Calculated properties

With HSE, we obtain for the (11-20) surface of AgCl (silver chloride) (space group R3m) (slab thickness = 8.4 Å) an IP of 7.43 eV. Experimentally, AgCl (Fm-3m) has an ionisation energy of 6 eV (photoemission threshold).
Calculations on a (001)-oriented film of In1 Rh2 Ta2 (about 8 Å thick, orientation given in the ordered crystal's axes, with molybdenum in place of the outermost tantalum) with HSE yield a theoretical VBM–CBM gap of 0.00 eV.
Calculations on the (110) surface of Ir2CoPt (space group P4mm) (7.6 Å film) with LDA yield a work function φ of 5.73 eV.
Calculations on La2PdZn (space group P21/m) with r²SCAN yield a lattice constant a of 6.079 angstrom, a lattice constant b of 4.710 angstrom and a c of 8.030 angstrom.
Calculations on an Ag1 Y4 Zn1(110) slab (space group P4/mmm) (slab thickness = 12.5 Å) with GGA-PBEsol yield a density of states within about 0.2 eV of the Fermi energy of 1.348 states/eV per atom.
With r²SCAN, we obtain for an As1 Ga5 N2 P2(100) slab (space group Imm2) (slab thickness = 5.5 Å) a surface energy σ of 1.02 J/m^2.
Calculations on a (001)-oriented film of Ag4 Cu1 (~9 Å slab cut parallel to {111} of the cubic parent structure, with Au occupying the outermost Ag sites) with optPBE-vdW yield a density of states within about 0.2 eV of the Fermi energy of 0.295 states/eV per atom.
Calculations on the (100) surface of K2NaNbO4 (space group I-4) (14.3 Å film) with r²SCAN (remark: doubtful: it includes the strain energy of another functional's geometry) yield a surface energy σ of 0.45 J/m^2.